Simulation summary

Cu₂NiSiSe₄ (Fmm2) by LDA → magnetization M 0.00 Bohr magnetons per atom
Cd2Fe3Si (R-3m) by HSE06 → magnetization M 1.40 Bohr magnetons per atom
MgLu₂IrO₆ (R3̄), cell parameters taken from MgLu₂CoO₆ by r²SCAN → magnetization M 0.10 Bohr magnetons per atom
BaMo₂O₄ (Imma) by BEEF-vdW → magnetization M 0.00 Bohr magnetons per atom